BaMg8Zn15S24(-111) slab (space group #1) by r²SCAN -> γ_surf 0.5 J m-2
Pu2Al3Si4 (space group Cmce), (041) surface by r²SCAN -> γ_surf 1.1 J m-2
Mg4CdS5 (space group #160) by r²SCAN -> bulk modulus B 60 GPa
Hf5MoN6 (space group #12), dilute limit of Mg doping by r²SCAN -> solution energy of Mg -2.37 eV, E_sol(Mg) at the solubility limit -0.88 eV, V(cell with one Mg solute) − V(pristine cell) -2.6 Å^3
Ag2HgSiTeSe3(010) slab (space group #8) by r2SCAN+rVV10 (remark: on (010), S next to Ag, H to Se) -> activation barrier Ea for H2S(ads) dissociation with the exchange-correlation functional employed 0.52 eV, saddle-point energy for dissociating H2S with the trial's exchange-correlation functional -0.22 eV
K2PtSe2 (space group #71) by r2SCAN+rVV10 -> volume per atom 26 Å^3/atom
Sc2Ir5SiB2(110) slab (space group #127) by r²SCAN -> vacuum work function 4.5 eV
CuMnO2 (space group #12) by r2SCAN+U -> crystal density 5.40 g/cc, decomposition energy (negative if stable) -17 meV per atom [measured: density 5.49 g/cm³ (crednerite, calculated from cell)]